Relaxed structures from a DFT study of these cases:
- H in place of one Al atom in the top plane of the Al-terminated NiAl(100) surface; H sits at the side of the vacancy
- H in place of one Al atom 5.7 Å below the Al-terminated NiAl(100) surface; H sits at the side of the vacancy

They can include metastable forms, forms that only their symmetry keeps from distorting, and reference structures, such as a clean host or a free molecule. Many lattices were held, and may come from another functional. Learned potentials proposed many of the starting structures, and made any amorphous part.

A slab (39 Al, 1 H and 32 Ni atoms), relaxed in rev-vdW-DF2 with the first 24 atoms held:
72
Lattice="8.1419 0 0 0 8.1419 0 0 0 25" pbc="T T F"
Al 2.035 0 5.5
Al 6.106 0 5.5
Al 0 2.035 5.5
Al 4.071 2.035 5.5
Al 2.035 4.071 5.5
Al 6.106 4.071 5.5
Al 0 6.106 5.5
Al 4.071 6.106 5.5
Ni 0 0 6.939
Ni 4.071 0 6.939
Ni 2.035 2.035 6.939
Ni 6.106 2.035 6.939
Ni 0 4.071 6.939
Ni 4.071 4.071 6.939
Ni 2.035 6.106 6.939
Ni 6.106 6.106 6.939
Al 2.035 0 8.379
Al 6.106 0 8.379
Al 0 2.035 8.379
Al 4.071 2.035 8.379
Al 2.035 4.071 8.379
Al 6.106 4.071 8.379
Al 0 6.106 8.379
Al 4.071 6.106 8.379
Ni 4.073 0 9.843
Ni 2.035 2.038 9.843
Ni 6.111 2.033 9.838
Ni 4.068 4.076 9.838
Ni 8.14 4.07 9.831
Ni 2.03 6.11 9.831
Ni 6.105 6.105 9.831
Ni 0.003 8.137 9.831
Al 2.036 0.001 11.26
Al 0.004 2.029 11.26
Al 4.079 2.042 11.257
Al 2.028 4.081 11.26
Al 6.106 4.07 11.26
Al 4.063 6.11 11.261
Al 8.134 6.099 11.265
Al 6.116 8.135 11.26
Ni 4.08 0.006 12.672
Ni 2.043 2.046 12.671
Ni 6.123 2.027 12.676
Ni 4.063 4.087 12.676
Ni 8.135 4.063 12.689
Ni 2.013 6.119 12.694
Ni 6.097 6.099 12.689
Ni 0.011 8.12 12.694
Al 2.041 0.008 14.125
Al 0.016 2.01 14.141
Al 4.095 2.059 14.113
Al 2.017 4.1 14.129
Al 6.093 4.057 14.129
Al 4.044 6.122 14.141
Al 6.134 8.123 14.13
Al 8.114 6.081 14.188
Ni 4.091 0.045 15.555
Ni 6.159 1.982 15.619
Ni 2.081 2.059 15.554
Ni 8.115 4.014 15.604
Ni 4.019 4.122 15.619
Ni 6.048 6.078 15.604
Ni 1.962 6.145 15.711
Ni 0.036 8.071 15.712
H 0.788 6.896 16.61
Al 4.113 2.078 16.949
Al 6.109 4.073 16.937
Al 2.133 0.1 17.013
Al 0.045 2.023 16.999
Al 1.983 4.076 16.961
Al 4.055 6.15 16.998
Al 6.108 8.088 16.961

A slab (39 Al, 1 H and 32 Ni atoms), relaxed in rev-vdW-DF2 with the first 24 atoms held:
72
Lattice="8.1419 0 0 0 8.1419 0 0 0 25" pbc="T T F"
Al 2.035 0 5.5
Al 6.106 0 5.5
Al 0 2.035 5.5
Al 4.071 2.035 5.5
Al 2.035 4.071 5.5
Al 6.106 4.071 5.5
Al 0 6.106 5.5
Al 4.071 6.106 5.5
Ni 0 0 6.939
Ni 4.071 0 6.939
Ni 2.035 2.035 6.939
Ni 6.106 2.035 6.939
Ni 0 4.071 6.939
Ni 4.071 4.071 6.939
Ni 2.035 6.106 6.939
Ni 6.106 6.106 6.939
Al 2.035 0 8.379
Al 6.106 0 8.379
Al 0 2.035 8.379
Al 4.071 2.035 8.379
Al 2.035 4.071 8.379
Al 6.106 4.071 8.379
Al 0 6.106 8.379
Al 4.071 6.106 8.379
Ni 8.141 0.002 9.824
Ni 2.034 2.037 9.838
Ni 6.106 2.037 9.836
Ni 0.002 4.079 9.831
Ni 4.072 4.07 9.842
Ni 2.035 6.105 9.84
Ni 6.108 6.106 9.837
Ni 4.069 8.134 9.843
Al 4.07 2.028 11.259
Al 8.14 2.048 11.256
Al 2.032 4.073 11.263
Al 6.116 4.074 11.261
Al 0.001 6.113 11.265
Al 4.073 6.101 11.265
Al 2.03 8.139 11.257
Al 6.107 8.14 11.257
Ni 8.136 0.016 12.662
Ni 2.021 2.029 12.676
Ni 6.117 2.029 12.677
Ni 0.001 4.087 12.696
Ni 4.08 4.052 12.663
Ni 2.024 6.113 12.695
Ni 6.127 6.117 12.692
Ni 4.067 8.136 12.677
Al 1.985 0.015 14.136
Al 6.139 0.008 14.144
Al 4.074 2.027 14.121
Al 2.04 4.057 14.117
Al 6.114 4.058 14.125
Al 4.085 6.074 14.112
Al 8.135 2.037 14.167
Al 8.138 6.173 14.213
Ni 2.091 6.093 15.54
Ni 4.046 8.097 15.493
Ni 2.038 2.036 15.637
Ni 4.086 4.031 15.603
Ni 0.009 4.17 15.566
Ni 6.072 6.101 15.594
Ni 6.091 2.007 15.67
Ni 8.112 0.04 15.876
Al 2.026 4.125 16.941
Al 6.132 4.117 16.944
Al 4.049 2.004 16.973
Al 0 2.211 16.965
Al 4.061 6.08 16.999
Al 2.109 8.095 16.952
Al 5.997 8.091 16.979
H 0.338 7.774 17.376

A slab (39 Al, 1 H and 32 Ni atoms), relaxed in rev-vdW-DF2 with the first 24 atoms held:
72
Lattice="8.1419 0 0 0 8.1419 0 0 0 25" pbc="T T F"
Al 2.035 0 5.5
Al 6.106 0 5.5
Al 0 2.035 5.5
Al 4.071 2.035 5.5
Al 2.035 4.071 5.5
Al 6.106 4.071 5.5
Al 0 6.106 5.5
Al 4.071 6.106 5.5
Ni 0 0 6.939
Ni 4.071 0 6.939
Ni 2.035 2.035 6.939
Ni 6.106 2.035 6.939
Ni 0 4.071 6.939
Ni 4.071 4.071 6.939
Ni 2.035 6.106 6.939
Ni 6.106 6.106 6.939
Al 2.035 0 8.379
Al 6.106 0 8.379
Al 0 2.035 8.379
Al 4.071 2.035 8.379
Al 2.035 4.071 8.379
Al 6.106 4.071 8.379
Al 0 6.106 8.379
Al 4.071 6.106 8.379
Ni 2.03 2.04 9.835
Ni 6.109 2.038 9.842
Ni 0.002 4.072 9.834
Ni 4.067 4.077 9.835
Ni 2.034 6.105 9.834
Ni 6.112 6.101 9.836
Ni 0.006 8.137 9.836
Ni 4.069 8.14 9.842
Al 0 2.035 11.268
Al 4.064 2.043 11.259
Al 2.029 4.078 11.269
Al 6.108 4.072 11.266
Al 0.009 6.099 11.274
Al 4.072 6.107 11.267
Al 2.035 8.141 11.266
Al 6.114 8.135 11.258
Ni 4.073 0.008 12.665
Ni 2.028 2.046 12.689
Ni 6.099 2.034 12.665
Ni 4.062 4.079 12.689
Ni 8.141 4.069 12.725
Ni 2.039 6.109 12.725
Ni 6.122 6.096 12.686
Ni 0.012 8.128 12.686
Al 2.041 0.019 14.142
Al 8.138 2.016 14.142
Al 4.052 2.056 14.125
Al 6.089 4.068 14.142
Al 4.092 6.112 14.142
Al 6.122 8.128 14.112
Al 2.034 4.074 14.164
Al 0.012 6.097 14.214
Ni 4.101 0.032 15.558
Ni 6.077 2.008 15.557
Ni 0.006 4.037 15.612
Ni 2.071 6.102 15.612
Ni 6.128 6.1 15.614
Ni 0.01 8.123 15.614
Ni 2.007 2.09 15.683
Ni 4.017 4.102 15.682
Al 4.074 2.035 16.943
Al 6.126 4.074 16.947
Al 2.036 8.124 16.947
Al 8.086 2.004 16.966
Al 4.105 6.165 16.965
Al 6.135 8.117 16.956
Al 1.954 4.154 17.14
H 1.934 4.173 18.747

A slab (39 Al, 1 H and 32 Ni atoms), relaxed in rev-vdW-DF2 with the first 24 atoms held:
72
Lattice="8.1419 0 0 0 8.1419 0 0 0 25" pbc="T T F"
Al 2.035 0 5.5
Al 6.106 0 5.5
Al 0 2.035 5.5
Al 4.071 2.035 5.5
Al 2.035 4.071 5.5
Al 6.106 4.071 5.5
Al 0 6.106 5.5
Al 4.071 6.106 5.5
Ni 0 0 6.939
Ni 4.071 0 6.939
Ni 2.035 2.035 6.939
Ni 6.106 2.035 6.939
Ni 0 4.071 6.939
Ni 4.071 4.071 6.939
Ni 2.035 6.106 6.939
Ni 6.106 6.106 6.939
Al 2.035 0 8.379
Al 6.106 0 8.379
Al 0 2.035 8.379
Al 4.071 2.035 8.379
Al 2.035 4.071 8.379
Al 6.106 4.071 8.379
Al 0 6.106 8.379
Al 4.071 6.106 8.379
Ni 4.074 0 9.839
Ni 8.14 0.002 9.826
Ni 6.108 2.034 9.826
Ni 4.072 4.069 9.831
Ni 2.033 6.108 9.831
Ni 6.106 6.109 9.839
Ni 2.032 2.036 9.852
Ni 0 4.067 9.851
Al 2.042 4.077 11.245
Al 6.113 0.007 11.27
Al 4.099 2.031 11.259
Al 8.13 2.024 11.256
Al 6.084 4.069 11.259
Al 4.067 6.103 11.264
Al 8.136 6.134 11.258
Al 2.034 8.12 11.258
Ni 0.004 0.03 12.713
Ni 2.14 1.932 12.699
Ni 6.136 2.039 12.713
Ni 4.047 4.061 12.687
Ni 8.039 4.176 12.699
Ni 2.025 6.082 12.686
Ni 6.091 6.119 12.687
Ni 4.084 8.126 12.687
H 0.985 3.02 12.784
Al 4.067 6.102 14.148
Al 6.109 0.001 14.153
Al 4.092 2.036 14.177
Al 2.053 4.089 14.18
Al 6.083 4.067 14.162
Al 0.001 6.128 14.177
Al 2.032 8.117 14.161
Al 8.111 2.005 14.289
Ni 4.066 0.008 15.625
Ni 2.035 2.041 15.63
Ni 0.005 4.071 15.631
Ni 6.116 6.1 15.626
Ni 6.076 2.029 15.681
Ni 4.077 4.076 15.666
Ni 2.042 6.114 15.667
Ni 8.138 8.112 15.681
Al 2.02 0.034 16.987
Al 6.114 0.005 16.988
Al 4.05 2.03 17.026
Al 2.004 4.038 16.988
Al 6.14 4.054 16.986
Al 4.085 6.119 16.981
Al 8.138 6.085 17.027

A slab (39 Al, 1 H and 32 Ni atoms), relaxed in rev-vdW-DF2 with the first 24 atoms held:
72
Lattice="8.1419 0 0 0 8.1419 0 0 0 25" pbc="T T F"
Al 2.035 0 5.5
Al 6.106 0 5.5
Al 0 2.035 5.5
Al 4.071 2.035 5.5
Al 2.035 4.071 5.5
Al 6.106 4.071 5.5
Al 0 6.106 5.5
Al 4.071 6.106 5.5
Ni 0 0 6.939
Ni 4.071 0 6.939
Ni 2.035 2.035 6.939
Ni 6.106 2.035 6.939
Ni 0 4.071 6.939
Ni 4.071 4.071 6.939
Ni 2.035 6.106 6.939
Ni 6.106 6.106 6.939
Al 2.035 0 8.379
Al 6.106 0 8.379
Al 0 2.035 8.379
Al 4.071 2.035 8.379
Al 2.035 4.071 8.379
Al 6.106 4.071 8.379
Al 0 6.106 8.379
Al 4.071 6.106 8.379
Ni 4.087 0.004 9.817
Ni 2.033 2.032 9.818
Ni 4.072 4.078 9.831
Ni 8.131 4.065 9.832
Ni 2.036 6.107 9.828
Ni 6.107 6.132 9.819
Ni 8.14 8.139 9.813
Ni 6.104 1.984 9.865
H 5.796 1.094 11.228
Al 0.006 2.009 11.235
Al 4.035 2.045 11.235
Al 2.026 4.082 11.235
Al 6.103 4.095 11.231
Al 4.101 6.145 11.235
Al 8.111 6.141 11.234
Al 2.041 8.138 11.233
Ni 6.102 1.984 12.593
Ni 4.069 4.08 12.64
Ni 8.129 4.062 12.639
Ni 2.037 6.108 12.645
Ni 6.108 6.129 12.645
Ni 4.088 0.007 12.651
Ni 2.031 2.033 12.658
Ni 0.005 8.137 12.655
Al 4.08 2.039 14.09
Al 8.126 2.027 14.089
Al 2.031 4.074 14.087
Al 6.101 4.07 14.074
Al 4.079 6.116 14.088
Al 8.139 6.104 14.087
Al 2.042 8.141 14.082
Al 6.115 8.139 14.068
Ni 4.08 0.006 15.576
Ni 2.033 2.035 15.57
Ni 6.102 2.036 15.588
Ni 4.069 4.077 15.574
Ni 8.131 4.065 15.569
Ni 2.039 6.109 15.569
Ni 6.11 6.105 15.577
Ni 0.009 8.136 15.58
Al 2.044 0 16.939
Al -0.001 2.031 16.944
Al 4.065 2.039 16.945
Al 2.028 4.074 16.937
Al 6.102 4.073 16.94
Al 0.004 6.101 16.944
Al 4.074 6.114 16.944
Al 6.114 8.139 16.943

A slab (39 Al, 1 H and 32 Ni atoms), relaxed in rev-vdW-DF2 with the first 24 atoms held:
72
Lattice="8.1419 0 0 0 8.1419 0 0 0 25" pbc="T T F"
Al 2.035 0 5.5
Al 6.106 0 5.5
Al 0 2.035 5.5
Al 4.071 2.035 5.5
Al 2.035 4.071 5.5
Al 6.106 4.071 5.5
Al 0 6.106 5.5
Al 4.071 6.106 5.5
Ni 0 0 6.939
Ni 4.071 0 6.939
Ni 2.035 2.035 6.939
Ni 6.106 2.035 6.939
Ni 0 4.071 6.939
Ni 4.071 4.071 6.939
Ni 2.035 6.106 6.939
Ni 6.106 6.106 6.939
Al 2.035 0 8.379
Al 6.106 0 8.379
Al 0 2.035 8.379
Al 4.071 2.035 8.379
Al 2.035 4.071 8.379
Al 6.106 4.071 8.379
Al 0 6.106 8.379
Al 4.071 6.106 8.379
Ni 2.026 2.033 9.822
Ni 6.108 2.024 9.818
Ni 4.073 4.08 9.823
Ni 8.138 4.069 9.831
Ni 2.038 6.111 9.832
Ni 6.111 6.122 9.821
Ni 4.082 8.14 9.818
Ni 8.126 8.138 9.821
Al 2.042 0.004 11.232
Al 8.121 1.999 11.234
Al 4.052 2.053 11.216
Al 2.024 4.083 11.236
Al 6.104 4.064 11.232
Al 4.108 6.127 11.234
Al 8.113 6.136 11.241
H 5.409 0.698 11.821
Ni 4.14 0.012 12.617
Ni 2.033 2.044 12.648
Ni 6.095 1.968 12.618
Ni 4.064 4.073 12.648
Ni 8.13 4.056 12.646
Ni 2.052 6.12 12.646
Ni 6.117 6.088 12.658
Ni 0.019 8.133 12.658
Al 2.054 0.011 14.083
Al 4.057 2.049 14.108
Al 8.135 2.019 14.092
Al 2.03 4.078 14.095
Al 6.097 4.053 14.084
Al 0.008 6.1 14.092
Al 4.09 6.113 14.092
Al 6.141 8.108 14.085
Ni 4.1 0.012 15.56
Ni 2.022 2.048 15.603
Ni 6.094 2.006 15.56
Ni 4.061 4.084 15.603
Ni 8.126 4.056 15.567
Ni 2.053 6.125 15.565
Ni 6.122 6.076 15.597
Ni 0.03 8.129 15.596
Al 2.067 0.006 16.945
Al 6.104 4.039 16.946
Al 2.019 4.09 16.944
Al 0.019 6.091 16.949
Al 4.072 2.034 16.954
Al 8.121 2.027 16.95
Al 4.082 6.127 16.951
Al 6.125 8.123 16.952
